Calculated properties

Q: What does r²SCAN+rVV10 give for C16H12Br2CuN2O2 (P-1, triclinic)?
A: The conduction-band density-of-states effective mass is 19 m0, the effective density of states for electrons at T = 300 K is 2.1e+21 cm⁻³, the energy separation to the next conduction band of the same spin is 0.25 eV, the density-of-states mass md* for holes is 18 m0, the effective valence band density of states (300 K) is 1.9e+21 cm⁻³ and the energy offset ΔE to the next same-spin valence band is 0.06 eV.

Q: What does DFT (r2SCAN) give for Na2PdNpO6 (sodium palladium neptunium oxide) (R-3, rhombohedral)?
A: The conduction-band density-of-states effective mass is 11 m0, the effective density of states for electrons at T = 300 K is 8.5e+20 cm⁻³, the energy separation to the next conduction band of the same spin is 0.08 eV, the density-of-states mass md* for holes is 43 m0, the effective valence band density of states (300 K) is 7e+21 cm⁻³ and the energy offset ΔE to the next same-spin valence band is 0.13 eV.